Calculated properties

At the HSE06 level, a substitutional vanadium impurity at the Al site in alpha-Al$_{2}$O$_{3}$ (charge +1, spin 1/2, about C1 symmetry, nucleus: O with 3 Al at 1.87 to 2.00 Å and 1 V at 2.00 Å, 2.0 Å from the atom with the most spin) shows a ¹⁷O Fermi contact term of -0.28 MHz, a ¹⁷O anisotropic HFCC A$_{aniso}$ (A∥ = A$_{iso}$ + 2A_aniso) of -3.21 MHz, an eQV_zz/h at the ¹⁷O nucleus of 2.84 MHz, a quadrupole asymmetry parameter of 0.26, a N↑ − N↓ in the atom's Voronoi cell of 0.013 electrons and a local p-channel spin population (PAW-sphere projection) of 0.004 electrons. According to PBEsol on HSE06 geometries, the $\mathrm{Ga_{Hf}}$-$\mathrm{H_{i}}$ complex in HfZrO$_{4}$ (#7) (polar orthorhombic phase, Hf and Zr in alternate (001) planes, charge -1, spin 1/2, about C1 symmetry, nucleus: O with 1 H at 1.02 Å, 2 Zr at 2.17 to 2.29 Å and 1 Hf at 2.19 Å, 2.91 Å from the atom with the most spin) (remark: this charge is never the stable one) has a ¹⁷O Fermi contact term of -61.7 MHz, a ¹⁷O anisotropic HFCC A$_{aniso}$ (A∥ = A$_{iso}$ + 2A_aniso) of -11.8 MHz, an eQV_zz/h at the ¹⁷O nucleus of -4.99 MHz and a N↑ − N↓ in the atom's Voronoi cell of 0.075 electrons. According to PBEsol on HSE06 geometries, Al on Hf's site next to interstitial Li in monoclinic HfO2 (P21/c) (charge +1, spin 1/2, about C1 symmetry, nucleus: O with 1 Al at 1.90 Å, 1 Li at 2.08 Å and 2 Hf at 2.08 to 2.17 Å, 2.63 Å from the atom with the most spin) has a ¹⁷O Fermi contact term of -2.39 MHz, a ¹⁷O anisotropic HFCC A$_{aniso}$ (A∥ = A$_{iso}$ + 2A_aniso) of -4.36 MHz, an eQV_zz/h at the ¹⁷O nucleus of 1.18 MHz and a N↑ − N↓ in the atom's Voronoi cell of 0.027 electrons. At the r2SCAN on HSE06 geometries level, the $\mathrm{Co_{La}}$ defect in A-type La$_{2}$O$_{3}$ (charge 0, spin 2, about Cs symmetry, nucleus: O with 1 Co at 1.95 Å and 3 La at 2.35 to 2.36 Å, 1.95 Å from the atom with the most spin) (remark: in a test radical the isotropic part was over 25% off the all-electron value) shows a ¹⁷O Fermi contact term of -15.6 MHz and a ¹⁷O anisotropic HFCC A$_{aniso}$ (A∥ = A$_{iso}$ + 2A_aniso) of -4.86 MHz. According to r2SCAN on HSE06 geometries, Cl on O's site next to Ga on Zr's site in monoclinic ZrO2 (P21/c) (charge +1, spin 1/2, on the O site with 3 Zr at a mean 2.09 Å, about C1 symmetry, nucleus: O with 3 Zr at 2.10 to 2.18 Å and 1 O at 2.26 Å, 2.26 Å from the atom with the most spin) (remark: this charge is never the stable one; in a test radical the isotropic part was over 25% off the all-electron value) has a ¹⁷O Fermi contact term of -63.8 MHz and a ¹⁷O anisotropic HFCC A$_{aniso}$ (A∥ = A$_{iso}$ + 2A_aniso) of -51.3 MHz. At the DD-PBE0 on HSE06 geometries level, the $\mathrm{As_{Si}}$-$\mathrm{Zr_{Si}}$ complex in α-quartz SiO$_{2}$ (charge 0, spin 1/2, about C1 symmetry, nucleus: O with 1 Si at 1.63 Å and 1 As at 1.79 Å, 1.79 Å from the atom with the most spin) (remark: this charge is never the stable one) shows a ¹⁷O Fermi contact term of -144 MHz, a ¹⁷O anisotropic HFCC A$_{aniso}$ (A∥ = A$_{iso}$ + 2A_aniso) of -31.8 MHz, an eQV_zz/h at the ¹⁷O nucleus of -6.70 MHz and a N↑ − N↓ in the atom's Voronoi cell of 0.184 electrons. At the DD-PBE0 on HSE06 geometries level, the $\mathrm{Li_{Mg}}$-$\mathrm{Sc_{Mg}}$ complex in periclase (MgO) (charge +1, spin 1/2, about Cs symmetry, nucleus: O with 5 Mg at 2.14 to 2.21 Å and 1 Li at 2.32 Å, with the most spin) (remark: HSE06, which gave the structure, may spread the hole too far) shows a ¹⁷O Fermi contact term of -44.0 MHz, a ¹⁷O anisotropic HFCC A$_{aniso}$ (A∥ = A$_{iso}$ + 2A_aniso) of -115 MHz, an eQV_zz/h at the ¹⁷O nucleus of -15.2 MHz and a N↑ − N↓ in the atom's Voronoi cell of 0.766 electrons. According to PBEsol on HSE06 geometries, the $\mathrm{Ni_{Hf}}$ defect in hafnon (HfSiO$_{4}$) (charge 0, spin 1, about C1 symmetry, nucleus: O with 1 Si at 1.61 Å, 1 Ni at 2.05 Å and 1 Hf at 2.21 Å, 2.05 Å from the atom with the most spin) has a ¹⁷O Fermi contact term of -28.2 MHz, a ¹⁷O anisotropic HFCC A$_{aniso}$ (A∥ = A$_{iso}$ + 2A_aniso) of -4.98 MHz, an eQV_zz/h at the ¹⁷O nucleus of 3.32 MHz and a N↑ − N↓ in the atom's Voronoi cell of 0.053 electrons. At the r2SCAN on HSE06 geometries level, the $\mathrm{Ru_{Ti}}$ defect in rutile TiO$_{2}$ (#136) (charge +1, spin 3/2, about D2h symmetry, nucleus: O with 1 Ru at 1.93 Å and 2 Ti at 2.00 to 2.02 Å, 1.93 Å from the atom with the most spin, mean of 4 alike) (remark: in a test radical the isotropic part was over 25% off the all-electron value) shows a ¹⁷O Fermi contact term of -6.72 MHz and a ¹⁷O anisotropic HFCC A$_{aniso}$ (A∥ = A$_{iso}$ + 2A_aniso) of 4.67 MHz. At the DD-PBE0 on HSE06 geometries level, the $\mathrm{N_{O}}$-$\mathrm{N_{O}}$ complex in cubic Y$_{2}$O$_{3}$ (#206) (charge +1, spin 1/2, about C2 symmetry, nucleus: O with 4 Y at 2.23 to 2.35 Å, 3.52 Å from the atom with the most spin, mean of 2 alike) shows a ¹⁷O Fermi contact term of -0.26 MHz, a ¹⁷O anisotropic HFCC A$_{aniso}$ (A∥ = A$_{iso}$ + 2A_aniso) of -0.26 MHz, an eQV_zz/h at the ¹⁷O nucleus of 0.79 MHz and a N↑ − N↓ in the atom's Voronoi cell of 0.002 electrons.